Calculations on PtSi$_3$Y$_2$ (Imm2) with r²SCAN yield a DOS at the Fermi level (SOC included) of 0.41 per eV per atom and a cohesive energy per atom with spin-orbit coupling (SOC) of 5.56 eV per atom. Calculations on BiIn2MoO8 (Cmmm) with r²SCAN yield a DOS at the Fermi level (SOC included) of 0.12 per eV per atom. With r²SCAN, we obtain for La$_2$N$_4$PaTh (P2/m) a DOS at the Fermi level (SOC included) of 0.40 per eV per atom. With r²SCAN, we obtain for Mg$_2$Pt$_2$Y (Cmc2$_1$) a DOS at the Fermi level (SOC included) of 0.42 per eV per atom and a cohesive energy per atom with spin-orbit coupling (SOC) of 4.44 eV per atom. Calculations on B$_2$NbW (Amm2) with r²SCAN yield a DOS at the Fermi level (SOC included) of 0.36 per eV per atom and a cohesive energy per atom with spin-orbit coupling (SOC) of 7.21 eV per atom. Calculations on AlHf$_2$Zn$_3$ (Fmmm) with r²SCAN yield a DOS at the Fermi level (SOC included) of 0.39 per eV per atom and a cohesive energy per atom with spin-orbit coupling (SOC) of 3.69 eV per atom. With r²SCAN, we obtain for Hf$_2$InZr (I4/mmm) a DOS at the Fermi level (SOC included) of 0.90 per eV per atom. Calculations on AuHf$_2$Ir$_2$ (P4/mbm) with r²SCAN yield a DOS at the Fermi level (SOC included) of 0.47 per eV per atom.